## TiZnAl2(1 1 1) surface (P4/mmm)
DFT-r2SCAN results
adsorption energy of whole NH3 in r2SCAN: -0.76 eV